Computed values

crystal; symmetry; system; functional; remark; result
Hf4PtPd; P4/mmm; +2.4% uniaxial strain along [001]; DFT-PBEsol; -; atomic volume 19 A^3/atom
Ti2AgAl3; Cmmm; -; HSE12; -; θD from elastic constants 519.3 K
LaCuO3; Ama2; -; DFT-HSE06; without LO-TO splitting; maximum zone-center phonon frequency (no LO-TO splitting) 681 1/cm
GeBi2SeTe3; R3m; +2.4% isotropic strain within the (11-20) plane; GFN1-xTB (tight binding); -; lowest zone-center optical phonon frequency (negative if imaginary) 27.19 1/cm